r2SCAN meta-GGA predicts that Zn2Ba2PAsO in Cm has an electron effective mass of 0.31 mₑ. BEEF-vdW gives the hafnium zirconium nickel silicide Hf2ZrNi4Si4 in C2/m an electronic DOS in a window of about ±0.4 eV centered on the Fermi energy of 0.381 states/eV per atom.